First-principles data

r2SCAN+rVV10 predicts that Na2ZnGe2Se6 [I4/mcm] (remark: without LO-TO splitting) has a highest Γ-point phonon frequency of 317 1/cm.

r2SCAN predicts that Ca3SF3 [R-3] (remark: without LO-TO splitting) has a highest Γ-point phonon frequency of 323 1/cm.

r2SCAN gives HfFeRuSn [F-43m] (remark: without LO-TO splitting) a highest Γ-point phonon frequency of 229 1/cm.

r2SCAN predicts that SrNiC2 [Amm2] (remark: without LO-TO splitting) has a highest Γ-point phonon frequency of 1518 1/cm.

r2SCAN+rVV10 gives PdTi2S6 [P-1] (remark: without LO-TO splitting) a highest Γ-point phonon frequency of 477 1/cm.

r2SCAN predicts that C15 TaV2 (remark: without LO-TO splitting) has a highest Γ-point phonon frequency of 361 1/cm.

r2SCAN gives SrGaGe [P63/mmc] (remark: without LO-TO splitting) a highest Γ-point phonon frequency of 239 1/cm.

r2SCAN+rVV10 predicts that KNa2Sb [Fm-3m] (remark: without LO-TO splitting) has a highest Γ-point phonon frequency of 153 1/cm.

r2SCAN+U gives Mg3NiO4 [Cmmm] (remark: without LO-TO splitting) a highest Γ-point phonon frequency of 584 1/cm.

r2SCAN gives GaCrS3 [Pnma] (remark: without LO-TO splitting) a highest Γ-point phonon frequency of 406 1/cm.

r2SCAN+U gives Mg6ZnVO8 [P4/mmm] (remark: without LO-TO splitting) a highest Γ-point phonon frequency of 634 1/cm.

r2SCAN gives Nb3O7F [Cm] (remark: without LO-TO splitting) a highest Γ-point phonon frequency of 861 1/cm.